DFT results

compound  system  functional  remark  energy of the transition state less that on the clean surface, both relative to the gas [eV]
reaction CH3OH* → CH3* + OH* on Ru(0001) precovered with 1.9 (MeCp) per nm²  1.59 nm² cell  r2SCAN+rVV10//rev-vdW-DF2  the same calculation in rev-vdW-DF2 missed its lab check on clean surfaces' barriers; the clean surface's cell may differ in width  -0.20
CH3OH* dissociation into CH2OH* + H* on the Ir(111) surface at an acac coverage of 1.9 nm⁻²  1.61 nm² cell, acac: acetylacetonate  r2SCAN+rVV10//rev-vdW-DF2  the same calculation in rev-vdW-DF2 missed its lab check on clean surfaces' barriers; the clean surface's cell may differ in width  -0.15